Computed values

Compound & Space group & System & Functional & Remark & Result & lab value \\
\hline
Ru$_{2}$BaKO$_{6}$ & Pmmm & at the lattice parameters of KBaTi$_{2}$O$_{6}$ & PBEsol+DMFT & - & maximum dynamically screened moment of a d shell in the paramagnetic state 1.166 μB; largest instantaneous d-electron local moment 1.916 μB; ratio of the quasiparticle effective mass to the band mass 2.340 & - \\
beryllium monoxide & P4$_{2}$/mnm & - & HISS & - & theoretical minimum direct band gap 10.36 eV & BeO (wurtzite, P63mc): band gap 10.59 eV \\
RuZrLiP & F$\bar{4}$3m & - & RPA@r2SCAN & - & E$_{form}$ -0.63 eV atom⁻¹ & - \\
Al$_{5}$P$_{3}$Bi$_{2}$ & R3m & - & PET-OMat-S (machine-learned potential) & - & lowest optical-branch frequency at the BZ center (negative for an imaginary mode) 29.83 cm⁻¹ & - \\
Al$_{2}$CoMo & P4/mmm & - & HSE06 hybrid DFT & not the ground state; doubtful & mean atomic volume 13.3 Å3/atom & - \\
LaSr$_{2}$Si$_{6}$ & P6/mmm & - & PET-OMat-S (machine-learned potential) & - & lowest optical-branch frequency at the BZ center (negative for an imaginary mode) -83.72 cm⁻¹ & - \\
Sn$_{2}$Cu$_{2}$Ag & P$\bar{6}$m2 & - & HSE12s & - & lowest optical-branch frequency at the BZ center (negative for an imaginary mode) -47.17 cm⁻¹ & - \\
ZnMgSr$_{2}$N & P4/mmm & - & HSE06 hybrid DFT & - & theoretical band gap 0.00 eV & - \\